First-principles data

Ru(Me-amd)2(CO) adsorbed on Ru(10-11), Me-amd: N,N'-dimethylacetamidinate; rev-vdW-DF2; nearest-neighbor distance from adsorbate Ru to surface Ru 2.59 Å; closest N(ads)–Ru(surf) contact 2.02 Å; closest C(ads)–Ru(surf) contact 1.98 Å; d_max(C-N) within the adsorbate 1.49 Å; longest carbon-carbon bond length in the adsorbate 1.52 Å; d_max(Ru-N) within the adsorbate 2.16 Å
gas-phase reaction SiH3(nPr) → SiH4 + propene; r²SCAN-D4//PBE0-D3(BJ) (remark: not checked against measurements); reaction enthalpy ΔHr at T = 298 K 114.7 kJ/mol
C substituting for N at the 180° domain wall on (21-30) in wurtzite AlN, IDB* with kinks every 2½ cells, wall stepping by motion of these kinks, -2% biaxial strain perpendicular to the polar axis, charge state -1, one defect per 81 Å² of wall area; r²SCAN+rVV10 (remark: not checked against measurements; uncorrected for its images' field, which can attract the wall); E_bind (defect–wall, positive when attractive) 0.015 eV; magnitude of the defect energy difference between the two domains 0.000 eV
extra H atom at an interstitial site near the amorphous Al2O3/amorphous SiO2 interface, 3.5 Å inside a-SiO2 from interface 2, coordinated by 1 O (q = +1) or 2 Al (q = -1), EF = EV of a-Al2O3, H2 molecule reference; HISS (remark: one site in one model; not checked against measurements); formation energy, charge state 0 2.27 eV
pristine Cu(111), C atom (in C5CrO5; bonded to O and Cr, and to Cu of the surface; one of 4 alike) of reacted Cr(CO)6 (split into C5CrO5 (on Cu) and CO (on Cu)), adsorbed at an areal density of 1.14/nm²; PBEsol ΔSCF on r²SCAN+rVV10 geometries (remark: its lab check passed, but had no case like this; other products may be lower); EB(C 1s) (EF = 0, calibrated to one experimental line) 286.06 eV
magnesium-doped ZrO2 in the polar Pca2_1 phase, Mg on 6.25% of cation sites with compensating V_O on 3.12% of O sites, (001) film, +2% biaxial strain, Zr30Mg2O62 SQS cell, single domain, axis 1 = long axis, axis 3 ∥ P (fluorite reference); r2SCAN (remark: not checked against measurements; the polar phase is strongly distorted); second-order elastic constant C44 58 GPa; second-order elastic constant C55 35 GPa; second-order elastic constant C66 66 GPa
InGaZnO4 (amorphous), In atom (bonded to 6 O; 2.78 Å from the defect) at interstitial H (charge -1; as a hydroxyl; nearest metals Ga at 2.7 Å, In at 2.8 Å, In at 2.8 Å, Zn at 2.9 Å and In at 2.9 Å); LAK on r²SCAN geometries (remark: such values missed their lab check, which had only other elements; a learned potential made the glass; it may ionize in a larger cell; metals trap two of the electrons, and in HSE06 such forms are almost never as stable as charge +1); C_Q(¹¹⁵In) 139 MHz
free-standing HfO2 slab (parent phase: polar orthorhombic Pca21, orientation: (001), cation layers: 12), c as the polar axis, unpassivated, surface polarity assigned as cleaved; r²SCAN+rVV10 (remark: not checked against measurements); bulk energy difference ΔE, parent phase minus monoclinic (P21/c) phase 44.8 meV per cation
osmium (P6_3/mmc, #194), Co dissolved; PBEsol on r²SCAN geometries (remark: the same calculation in r2SCAN missed its lab check on differences between solutes); equilibrium activation energy for diffusion by the vacancy mechanism, relative to its most stable site 6.21 eV
dipolar dissociation (DD) channel e⁻ + WCl2Br2 → Cl⁻ + [WClBr2]⁺ + e⁻ (gas phase); r²SCAN-D4//ωB97X-D3(BJ) (remark: not checked against measurements; a ground state's spin is unsure); minimum energy thermochemically required for the reaction at 0 K 8.36 eV
dititanium nitride (P4_2/mnm, #136), vacancy-mediated migration of ruthenium, replacing titanium, with a titanium-site vacancy as its partner; PBEsol on r²SCAN geometries (remark: not checked against measurements); vacancy–solute binding energy, positive for attraction 0.46 eV
pristine Mo(110), surface Mo atom (bonded to 10 Mo, and to N of the adsorbate; 0.1 Å above the adsorbate-free surface's top heavy atom; one of 3 alike) beside the adsorbed product of the step NH2* → NH* + H* (earlier: NH2 is adsorbed alone), adsorbed at an areal density of 0.89/nm²; r²SCAN+rVV10 (remark: the product may have lower forms); smallest bonded Mo–Mo distance 2.67 Å; longest Mo-Mo bond distance 3.18 Å; Mo(surface)-N(adsorbate) bond distance 2.08 Å
amorphous In-Ga-Zn oxide (In:Ga:Zn = 4:2:3), O atom (bonded to 2 In and 2 Ga; 3.20 Å from the defect) at an O vacancy holding one H (charge -1; as H on metal; the missing O was bonded to 1 In, 1 Ga and 2 Zn; nearest metals In at 1.4 Å, In at 2.1 Å, In at 2.1 Å, Zn at 3.0 Å and Ga at 3.4 Å); r2SCAN (remark: not checked against measurements; a learned potential made the glass; metals trap two of the electrons, and in HSE06 such forms are almost never as stable as charge +1; without the cell's charged background, about 0.2 eV higher per unit of positive charge; with the core hole its sign may differ); initial-state O 1s core-level shift (CLS) from the mean O binding energy in the defect-free film -0.38 eV; initial-state O 1s core-level binding energy shift relative to the same atom in the defect-free structure 0.04 eV
a regular Zn-O bond near the interface of amorphous Al2O3 on amorphous InGa3Zn2O8, 0.5 Å into the amorphous InGa3Zn2O8 from interface 2, total charge 0, reaction: Zn-O + H2 → Zn-H + H-O; r²SCAN + harmonic transition-state theory (remark: one path at one site in one model; the H2 is bound to the site; only H's modes are counted, with one too many at the saddle; no tunnelling; not checked against measurements); kr,H/kr,D at 125 °C 1.5; kr,H/kr,D at 400 °C 1.2
interfacial Mg in the Ru(0001)/β-Si3N4(0001) coincidence-lattice supercell, substituting on the most open Ru site, one solute atom per 1.58 nm², matched at 25:3 surface cells, rotated by 30°, Si3N4 strained by 2.6% and 2.6%; r2SCAN (remark: not checked against measurements; an idealized interface, with no sites tried inside the Si3N4); energy change on moving the solute from a substitutional site in bulk Ru to the segregation site -1.60 eV
gas-phase dissociative electron attachment e⁻ + AlMe2(NHMe) → AlMe2 + NHMe⁻; PBE0-D3(BJ)//ωB97X-D3(BJ) (remark: not checked against measurements); minimum energy thermochemically required for the reaction at 0 K 3.85 eV
the gas-phase dissociative ionization e⁻ + RuCl2(OH) → RuCl(OH)⁺ + Cl + 2 e⁻; r²SCAN-D4//ωB97X-D3(BJ) (remark: not checked against measurements; a ground state's spin is unsure); minimum energy thermochemically required for the reaction at 0 K 11.92 eV
gaseous [LuF3]2; PBE0-D3(BJ); permanent dipole moment 0.01 D; energy of the highest-lying occupied molecular orbital -10.82 eV; computed ΔE_HOMO-LUMO 8.79 eV; vibrational zero-point energy 29.8 kJ/mol; standard molar entropy at 298 K 461 J/(mol K); wavenumber of the strongest IR-active mode in the harmonic approximation 587 cm-1
aqueous cleavage of the Ge-H bond of GeH(GeH3)2-H (a cluster model of germanium) by water (helped by ethylenediamine), 3 extra explicit H2O, [etchant] = 1 M, associative pathway; PBE0-D3(BJ)/SMD//B3LYP-D4 (remark: this method missed its lab check; in ωB97M-V/SMD it lies below a neighboring minimum, so is no barrier from that side); Gibbs free energy of TS3 (H transfer) relative to the separated reactants at 25 °C 123.2 kJ/mol
interstitial N at the Σ3 (111)[1-10] symmetric tilt grain boundary in CsCl-type NiAl, one solute atom per 0.57 nm²; PBEsol (remark: not checked against measurements); Rice-Wang strengthening energy per solute atom (positive = strengthening, negative = embrittling), solute in its most stable site on either fracture surface -0.57 eV
isolated H⁰–Ca⁰ atom pair, collision: head-on, energy: CM frame, electronic state: lowest found; scalar-relativistic ωB97M-V (remark: not checked against measurements); closest-approach distance at 1000 eV 0.1343 Å; closest-approach distance at 3000 eV 0.0637 Å
a-In-Ga-O (cation ratio In:Ga = 3:1), H atom (neighbours In at 1.90 Å (which has 5 O), In at 1.97 Å (4 O); nearest O at 2.40 and 2.53 Å) at interstitial H (charge -1; as H on metal; nearest metals In at 1.9 Å, In at 2.0 Å, In at 3.2 Å, In at 3.4 Å and In at 3.5 Å); HSE06 on r²SCAN geometries (remark: such values missed their lab check, which had only other elements; a learned potential made the glass; usually not the lowest form at this charge; the sign means little, as η is near 1); ²H quadrupolar coupling constant (C_Q) 0.034 MHz; electric field gradient asymmetry parameter 0.94
Al2La (Fd-3m), interstitial La, in an open site, not as a dumbbell, lowest such form found; RPBE + dilute-defect thermodynamics (remark: not checked against measurements); apparent activation energy of defect formation at 300 °C in the perfectly stoichiometric compound 5.53 eV; apparent defect formation energy at 300 °C, 0.2 at.% excess Al 6.57 eV; apparent defect formation energy at 300 °C, 0.2 at.% excess La 4.37 eV
tetragonal lanthanum dicarbide, r2SCAN-relaxed structure; r²SCAN + Boltzmann transport with a constant mean free path (remark: not checked against measurements); three-axis average of the transverse orbital MR at a field-mean free path product of 100 T nm 0.90 %; three-axis average of the transverse orbital MR at a field-mean free path product of 1000 T nm 15 %; relative resistivity change from orbital motion in a longitudinal magnetic field, averaged over three axes at Bℓ = 100 T nm 0.15 %; relative resistivity change from orbital motion in a longitudinal magnetic field, averaged over three axes at Bℓ = 1000 T nm 3.3 %
beta-silicon nitride, hydrogen–phosphorus complex (H_i–P_Si), N↑ − N↓ equivalent to 1 μB at q = +1 and 0 μB at q = 0; HSE06 + one-dimensional multiphonon theory (remark: it has rearranged away from the named sites; one charge is never the lowest (negative U); from an extrapolated curve; such values missed their lab check badly, and real capture can be far faster); hole capture cross-section σp at 300 K via direct multiphonon emission, defect charge q = 0 before capture 1.5e-15 cm²; hole capture cross-section σp at 150 K via direct multiphonon emission, defect charge q = 0 before capture 2.1e-15 cm²; hole capture cross-section σp at 450 K via direct multiphonon emission, defect charge q = 0 before capture 1.2e-15 cm²; hole trapping coefficient at 300 K via direct multiphonon emission, trap charge state 0 prior to capture 1.7e-08 cm³/s; Ea of the hole-capture cross-section σp(T) around 300 K (initial charge state q = 0) -0.01 eV
hydrogen interstitial embedded in the layer of an unsupported 2H-WS2 monolayer; r²SCAN+rVV10 (remark: depends on the cell's size; the same atoms are lower as another defect; such values missed their lab check); (−/0) acceptor level above the valence band 2.22 eV; (−/0) acceptor level below the conduction band -0.25 eV; (0/-1) charge transition level relative to the vacuum level -3.73 eV
gas-phase abstraction reaction of H atoms with SiF4 to give SiF3 and HF; CCSD(T)//ωB97X-D3(BJ) (remark: the same calculation in ωB97M-V missed its lab check on activation energies); ΔH‡ (298 K, doublet path, vs. separated reactants) 195.0 kJ/mol
near-interface Si dangling bond backed by three C, Al2O3 on 4H-SiC(0001), 0.8 Å into the 4H-SiC from interface 1, the Si face, (0001), of 4H-SiC against Al2O3, total charge +1, reaction: Si-H + H on an anion → bare Si + H2; r2SCAN (remark: one path at one site in one model; the same calculation in HSE06 missed its lab check); forward energy barrier 1.56 eV; reverse barrier 0.04 eV; reaction energy, ΔE 1.52 eV
amorphous SiO2 with 4.1 OH per nm², reaction [C6H4N3]* + MoO2Cl2 → Cl* + [C6H4N3]MoO2Cl at a full inhibitor layer of benzotriazole (bound by benzotriazole + OH* → C6H4N3* + H2O; 2.1 per nm²), less one molecule per cell,, 1.45 nm² cell, gas at 10 Pa; transition-state theory on r²SCAN+rVV10 (remark: not checked against measurements; an unconfirmed saddle; one patch of a glass that a learned potential made; the reference layer relaxed to a lower form; the separated products may be too high; the slab has a lower form; with estimated vibrations); log10(net TOF / s⁻¹) at 250 °C, without competing reactions -7.3; log10(net TOF / s⁻¹) at 400 °C, without competing reactions -5.8; log10(net TOF / s⁻¹) at 550 °C, without competing reactions -4.8
gaseous TiCpF, name: (cyclopentadienyl)fluorotitanium; ωB97M-V//ωB97X-D3(BJ) (remark: a ground state's spin is unsure); ΔE for anion relaxation from the neutral equilibrium structure -0.02 eV
gaseous InMe2(NMe2), name: (dimethylamido)dimethylindium; binary-encounter-Bethe (BEB) theory on Hartree-Fock orbitals with an ωB97M-V threshold (remark: not checked against measurements); σ_ion (total, electron impact, 50 eV) 17.2 Å²; σ_ion (total, electron impact, 70 eV) 18.3 Å²; σ_ion (total, electron impact, 100 eV) 17.9 Å²; σ_ion (total, electron impact, 200 eV) 14.3 Å²; σ_ion (total, electron impact, 500 eV) 8.54 Å²; σ_ion (total, electron impact, 1000 eV) 5.22 Å²
aqueous-phase conversion of [Ge(C2H3O2)(OH)4]⁻ to [Ge(C2H3O2)(OH)5]²⁻ that consumes H2O and liberates H⁺, ligand, in any protonation state: acetate; LC-ωPBE-D3(BJ)/SMD//B3LYP-D4 with no outer waters and a literature proton hydration energy (remark: the same calculation in ωB97M-V/SMD missed its lab check; the method's mean absolute error on like measurements is 4.1 log units); acid dissociation constant (pKa) at 25 °C 21.1